With DFT (r2SCAN), we obtain for Cr2 Pd1 Pt9 in P4/mmm an average Bader volume per Cr atom of 9.4 Å^3, an average Bader volume per Pd atom of 13.7 Å^3 and an average Bader volume per Pt atom of 16.3 Å^3.

With DFT (r2SCAN), we obtain for Pt2 Ti5 V1 in P-4m2 an average Bader volume per Ti atom of 11.5 Å^3, an average Bader volume per V atom of 13.6 Å^3 and an average Bader volume per Pt atom of 26.7 Å^3.

With DFT (r2SCAN), we obtain for Ga2 Mg1 O4 in Cm an average Bader volume per Mg atom of 4.5 Å^3, an average Bader volume per Ga atom of 7.7 Å^3 and an average Bader volume per O atom of 12.8 Å^3.

With DFT (r2SCAN), we obtain for Bi4 Hf1 Ni4 Zr2 in I-42m an average Bader volume per Hf atom of 15.5 Å^3, an average Bader volume per Zr atom of 15.2 Å^3, an average Bader volume per Ni atom of 17.1 Å^3 and an average Bader volume per Bi atom of 30.0 Å^3.

With r2SCAN+rVV10, we obtain for Bi2 O1 Y2 in C2/m an average Bader volume per Y atom of 15.8 Å^3, an average Bader volume per Bi atom of 41.0 Å^3 and an average Bader volume per O atom of 14.0 Å^3.

With DFT (r2SCAN), we obtain for Ag1 Au2 La1 in Fm-3m an average Bader volume per La atom of 20.1 Å^3, an average Bader volume per Ag atom of 20.4 Å^3 and an average Bader volume per Au atom of 25.0 Å^3.

With r2SCAN+rVV10, we obtain for Cu1 Se3 Sn1 Y1 in P21/m an average Bader volume per Y atom of 14.9 Å^3, an average Bader volume per Cu atom of 13.4 Å^3, an average Bader volume per Sn atom of 23.1 Å^3 and an average Bader volume per Se atom of 31.2 Å^3.

Calculations on C15H11F2NO in P-1 with r2SCAN+rVV10 yield an average Bader volume per C atom of 9.9 Å^3, an average Bader volume per H atom of 6.0 Å^3, an average Bader volume per O atom of 18.0 Å^3, an average Bader volume per N atom of 13.4 Å^3 and an average Bader volume per F atom of 15.5 Å^3.

With r2SCAN+rVV10, we obtain for Bi2 Ga1 Sr1 in P4/nmm an average Bader volume per Sr atom of 20.7 Å^3, an average Bader volume per Ga atom of 22.3 Å^3 and an average Bader volume per Bi atom of 39.1 Å^3.

Calculations on Ag4 Se4 Si1 in Cm with DFT (r2SCAN) yield an average Bader volume per Ag atom of 20.2 Å^3, an average Bader volume per Si atom of 8.5 Å^3 and an average Bader volume per Se atom of 29.1 Å^3.

With DFT (r2SCAN), we obtain for Au1 K1 N12 in C2/c an average Bader volume per K atom of 20.9 Å^3, an average Bader volume per Au atom of 21.0 Å^3 and an average Bader volume per N atom of 14.4 Å^3.

With r2SCAN+U, we obtain for Ba2CaCuGa2F14 in C2/c an average Bader volume per Ba atom of 23.4 Å^3, an average Bader volume per Ca atom of 11.3 Å^3, an average Bader volume per Cu atom of 9.1 Å^3, an average Bader volume per Ga atom of 6.4 Å^3 and an average Bader volume per F atom of 13.5 Å^3.

With DFT (r2SCAN), we obtain for Nb1 Ta11 in Cmmm an average Bader volume per Ta atom of 18.2 Å^3 and an average Bader volume per Nb atom of 16.9 Å^3.

With DFT (r2SCAN), we obtain for Bi2 O8 Pb3 in C2/m an average Bader volume per Pb atom of 17.1 Å^3, an average Bader volume per Bi atom of 21.8 Å^3 and an average Bader volume per O atom of 16.0 Å^3.

Calculations on Ge2 Na1 O6 V1 in C2/c with r2SCAN+U yield an average Bader volume per Na atom of 8.0 Å^3, an average Bader volume per Ge atom of 7.6 Å^3, an average Bader volume per V atom of 8.1 Å^3 and an average Bader volume per O atom of 14.1 Å^3.

Calculations on Ba2SiSe4 in P21/c with r2SCAN+rVV10 yield an average Bader volume per Ba atom of 28.0 Å^3, an average Bader volume per Si atom of 8.3 Å^3 and an average Bader volume per Se atom of 36.7 Å^3.